At the vdW-DF2 level, HNEt2 adsorbed on bare TiN(100) (adsorbed as the whole molecule, 0.86 per square nanometre) shows a length of the shortest adsorbate-to-surface N-Ti bond of 2.46 Å. According to rev-vdW-DF2, SiH2N(CH3)2 adsorbed on Si/Ti-terminated C54-TiSi2(131) (axes a < b < c) has a d(N_ads–Ti_surf), shortest of 2.22 Å, a nearest-neighbor distance from adsorbate Si to surface Si of 2.51 Å, a d(Si_ads–Ti_surf), shortest of 2.73 Å, a d(H_ads–Ti_surf), shortest of 1.92 Å, an adsorbate C–N bond length of 1.48 Å and an adsorbate N–Si bond length of 1.88 Å.